Computed values

r2SCAN+rVV10 run on standard-density a-SiO₂ network prepared by the bond-switch technique, one CH4 molecule, at the saddle point of the hop through one cell's limiting aperture, a ring window of 10 Si and 10 O atoms, centered 2.54 Å from the closest atom of the undeformed glass, nearest contact H–O 2.16 Å (remark: the glass is a bond-switching model) finished: harmonic wavenumber ν̃ of the 7th highest guest mode in a rigid glass matrix = 1350 cm⁻¹, harmonic wavenumber ν̃ of the 8th highest guest mode in a rigid glass matrix = 1340 cm⁻¹, harmonic wavenumber ν̃ of the 9th highest guest mode in a rigid glass matrix = 1320 cm⁻¹, harmonic wavenumber ν̃ of the 10th highest guest mode in a rigid glass matrix = 470 cm⁻¹, harmonic wavenumber ν̃ of the 11th highest guest mode in a rigid glass matrix = 330 cm⁻¹, harmonic wavenumber ν̃ of the 12th highest guest mode in a rigid glass matrix = 300 cm⁻¹
r2SCAN+rVV10 run on amorphous organosilicate dielectric (SiCOH) averaging 0.67 methyl groups per silicon atom (simulated as Si₂₇C₁₈O₄₅H₅₄), one Ne atom, guest at the saddle point, in the migration bottleneck of one glass model, centred 1.65 Å from the nearest atom before gas insertion, tightest contact Ne to H 2.28 Å (remark: the glass is a bond-switching model; the top is approximate, as no saddle converged) finished: highest harmonic frequency from the guest-only partial Hessian = 130 cm⁻¹, ω_harm of the guest (2nd highest mode, fixed host) = 50 cm⁻¹
r2SCAN+rVV10 run on organosilicate glass (SiCOH) with one methyl group to three Si (modelled as Si30C10O55H30), one Kr atom, at one cell's lowest site, centred 3.23 Å from the nearest atom of the undisturbed glass, closest contact Kr to H 3.25 Å, at rest (remark: the glass is a bond-switching model) finished: highest harmonic frequency from the guest-only partial Hessian = 40 cm⁻¹, ω_harm of the guest (2nd highest mode, fixed host) = 30 cm⁻¹, 3rd largest harmonic wavenumber of the guest species with the host immobilized = 30 cm⁻¹
r2SCAN+rVV10 run on hydrogenated amorphous carbon (a-C:H) with 36% H (modelled as C96H54), one H2O molecule, at one cell's bottleneck, in a ring of 21 C atoms, centred 1.31 Å from the nearest atom of the undisturbed glass, closest contact H to C 1.73 Å, at the transition state (remark: the glass is a bond-switching model; for the intact gas, which may also react with the glass) finished: highest harmonic frequency from the guest-only partial Hessian = 3720 cm⁻¹, ω_harm of the guest (2nd highest mode, fixed host) = 3620 cm⁻¹, 3rd largest harmonic wavenumber of the guest species with the host immobilized = 1560 cm⁻¹, harmonic wavenumber ν̃ of the 4th highest guest mode in a rigid glass matrix = 510 cm⁻¹, harmonic wavenumber ν̃ of the 5th highest guest mode in a rigid glass matrix = 440 cm⁻¹, harmonic wavenumber ν̃ of the 6th highest guest mode in a rigid glass matrix = 320 cm⁻¹
r2SCAN+rVV10 run on a-SiBCN (8 at.% H, Si₂₈B₂₄N₅₄C₈H₁₀ supercell), one NH3 molecule, saddle point at one cell's bottleneck, ring of 3 Si + 4 B + 1 C + 6 N, center 1.67 Å from the closest atom of the pristine glass, closest contact d(H–N) = 1.84 Å (remark: the glass is a bond-switching model; for the intact gas, which may also react with the glass; a lower path may be missing) finished: harmonic wavenumber ν̃ of the 7th highest guest mode in a rigid glass matrix = 650 cm⁻¹, harmonic wavenumber ν̃ of the 8th highest guest mode in a rigid glass matrix = 580 cm⁻¹, harmonic wavenumber ν̃ of the 9th highest guest mode in a rigid glass matrix = 460 cm⁻¹, harmonic wavenumber ν̃ of the 10th highest guest mode in a rigid glass matrix = 410 cm⁻¹, harmonic wavenumber ν̃ of the 11th highest guest mode in a rigid glass matrix = 310 cm⁻¹
r2SCAN+rVV10 run on P2O5-SiO2 glass with an atomic ratio Si:P of 8:1 (model composition Si₃₂P₄O₇₄), one CO2 molecule, at the saddle point of the hop through one cell's limiting aperture, a ring window of 10 Si and 10 O atoms, centered 2.09 Å from the closest atom of the undeformed glass, nearest contact C–O 2.52 Å (remark: the glass is a bond-switching model) finished: highest harmonic frequency from the guest-only partial Hessian = 2430 cm⁻¹, ω_harm of the guest (2nd highest mode, fixed host) = 1360 cm⁻¹, 3rd largest harmonic wavenumber of the guest species with the host immobilized = 640 cm⁻¹, harmonic wavenumber ν̃ of the 4th highest guest mode in a rigid glass matrix = 600 cm⁻¹, harmonic wavenumber ν̃ of the 5th highest guest mode in a rigid glass matrix = 270 cm⁻¹, harmonic wavenumber ν̃ of the 6th highest guest mode in a rigid glass matrix = 210 cm⁻¹
r2SCAN+rVV10 run on carbon-bridged OSG (SiCOH) with bridging CH₂:O = 1:3 (model Si₃₂C₁₆O₄₈H₃₂), one HCl molecule, guest at the saddle point, in the migration bottleneck of one glass model, centred 2.03 Å from the nearest atom before gas insertion, tightest contact H to O 1.89 Å (remark: the glass is a bond-switching model; what the saddle joins is unconfirmed; the barrier is only a lower bound for its path) finished: highest harmonic frequency from the guest-only partial Hessian = 2740 cm⁻¹, ω_harm of the guest (2nd highest mode, fixed host) = 520 cm⁻¹, 3rd largest harmonic wavenumber of the guest species with the host immobilized = 280 cm⁻¹, harmonic wavenumber ν̃ of the 4th highest guest mode in a rigid glass matrix = 200 cm⁻¹, harmonic wavenumber ν̃ of the 5th highest guest mode in a rigid glass matrix = 110 cm⁻¹
r2SCAN+rVV10 run on amorphous Si₄O₅N₂ network, one HF molecule, most stable site in a single supercell, center 2.6 Å from the nearest unperturbed host atom, shortest guest–host distance d(H–N) = 1.62 Å, static (remark: a learned potential made the glass; for the intact gas, which may also react with the glass) finished: highest harmonic frequency from the guest-only partial Hessian = 2760 cm⁻¹, ω_harm of the guest (2nd highest mode, fixed host) = 1040 cm⁻¹, 3rd largest harmonic wavenumber of the guest species with the host immobilized = 920 cm⁻¹, harmonic wavenumber ν̃ of the 4th highest guest mode in a rigid glass matrix = 240 cm⁻¹, harmonic wavenumber ν̃ of the 5th highest guest mode in a rigid glass matrix = 190 cm⁻¹, harmonic wavenumber ν̃ of the 6th highest guest mode in a rigid glass matrix = 80 cm⁻¹
r2SCAN+rVV10 run on FSG (SiOF) with 7 at.% F (modeled as Si₃₆F₈O₆₈), one Cl2 molecule, at the saddle point of the hop through one cell's limiting aperture, a ring window of 9 Si and 9 O atoms, centered 2.36 Å from the closest atom of the undeformed glass, nearest contact Cl–O 2.72 Å (remark: the glass is a bond-switching model) finished: highest harmonic frequency from the guest-only partial Hessian = 560 cm⁻¹, ω_harm of the guest (2nd highest mode, fixed host) = 210 cm⁻¹, 3rd largest harmonic wavenumber of the guest species with the host immobilized = 180 cm⁻¹, harmonic wavenumber ν̃ of the 4th highest guest mode in a rigid glass matrix = 130 cm⁻¹, harmonic wavenumber ν̃ of the 5th highest guest mode in a rigid glass matrix = 120 cm⁻¹